compound & functional & d(ad–Cu), shortest, most stable site [angstrom] & adatom height at the lowest-energy site, relative to the outermost atom of the clean surface [angstrom] & Bader charge in the ground-state adsorption site [e] & abs(μ$_{spin}$) on the adatom (Hirshfeld, lowest site) [μ_B] \\
\hline
single niobium atom on the (111) face of copper & r2SCAN+rVV10 & 2.49 & 1.97 & 0.65 & 2.87 \\